Calculated properties

bromine-modified germanium (100) (starting surface: clean, p(2×2) asymmetric dimers, amount added: 1.6 atoms/nm²), recoil ejection of GeBr from the surface, kick along the outward normal to the group GeBr as a whole, which has 3 Ge-Ge bonds to the surface and whose Ge lies 2.18 Å below the highest atom, 1.28 nm² cell at 0 K, one trajectory after a recoil of 6.775 eV
functional: r²SCAN molecular dynamics
atomic-sphere magnetic moment of the GeBr group at t = 214.81 fs: 0.26 Bohr magnetons
atomic-sphere magnetic moment of the GeBr group at t = 286.25 fs: 0.34 Bohr magnetons